crystal	symmetry	case	functional	remark	result
Mn2NiS2Se	P3m1, No. 156	+2% isotropic strain within the (11-20) plane	PET-OMat-S (machine-learned potential)	-	energy relative to the unstrained cell 4.667 meV/atom; mean in-plane stress, positive in tension 2.392 GPa
ordered MgSn0.5Si0.5O3	R3, No. 146	+1.5% isotropic strain within the (0001) plane	rigid-ion Morse (force field)	-	energy relative to the unstrained cell 5.929 meV/atom; mean in-plane stress, positive in tension 6.008 GPa
alpha-quartz SiO2	P3221	-3% uniaxial strain along [1-100]	Tersoff (force field)	-	energy relative to the unstrained cell 3.026 meV/atom; uniaxial stress, positive in tension -2.289 GPa
ZrTi2Nb2N5	R3m, No. 160	under +4.5% shear between [0001] and [1-100]	PET-OMat-S (machine-learned potential)	-	energy relative to the unstrained cell 11.46 meV/atom; shear stress 7.729 GPa
PtNiSi2	P21, No. 4	+3% (001) biaxial strain, out-of-plane dimension fixed	PBE	doubtful	energy relative to the unstrained cell 27.98 meV/atom
cubic BaZrO3	Pm-3m	-1% biaxial strain in the (111) plane	optB88-vdW	-	energy relative to the unstrained cell 2.950 meV/atom; mean in-plane stress, positive in tension -3.141 GPa
AgMg2GaSe4	Pmn21	+1.2% biaxial strain in the (010) plane	LDA	-	energy relative to the unstrained cell 1.624 meV/atom; mean in-plane stress, positive in tension 0.865 GPa
VReS4	-	2D sheet, uniaxial strain of +4.5% parallel to the shortest primitive vector, no Poisson relaxation	MACE-MPA-0 (machine-learned potential)	-	energy relative to the unstrained cell 24.73 meV/atom; uniaxial stress, positive in tension 2.998 N/m
Na2Zn2SiSe	P4mm, No. 99	-1.5% isotropic strain within the (001) plane	PBEsol	-	energy relative to the unstrained cell 3.123 meV/atom; mean in-plane stress, positive in tension -1.491 GPa
ScInN2	C2/m	+1.5% biaxial strain in the (001) plane	MACE-MPA-0 (machine-learned potential)	-	energy relative to the unstrained cell 6.216 meV/atom; mean in-plane stress, positive in tension 5.284 GPa
rock-salt BaSe	Fm-3m, No. 225	+1.5% isotropic strain within the (001) plane	r²SCAN+D3(BJ)	-	energy relative to the unstrained cell 4.421 meV/atom; mean in-plane stress, positive in tension 1.417 GPa
KCuH3	I4/mcm, No. 140	-1.5% isotropic strain within the (001) plane	PBE	-	energy relative to the unstrained cell 1.047 meV/atom; mean in-plane stress, positive in tension -0.735 GPa
rock-salt ZrN	Fm-3m	-2.4% uniaxial strain along [110]	SevenNet-l3i5 (machine-learned potential)	-	energy relative to the unstrained cell 6.486 meV/atom; uniaxial stress, positive in tension -7.118 GPa
SnSi2CGe2	P3m1, No. 156	uniaxial [0001] strain of -3%	PET-OMat-S (machine-learned potential)	-	energy relative to the unstrained cell 6.958 meV/atom; uniaxial stress, positive in tension -3.914 GPa
GeScSbTe4	I-4m2, No. 119	uniaxially strained by +1.5% along [001], zero transverse strain	PBE	-	energy relative to the unstrained cell 1.958 meV/atom; uniaxial stress, positive in tension 1.344 GPa
ordered Mg0.25Zn0.75O	Pmm2, No. 25	uniaxial [100] strain of -0.8%	PBEsol	-	energy relative to the unstrained cell 0.320 meV/atom; uniaxial stress, positive in tension -0.915 GPa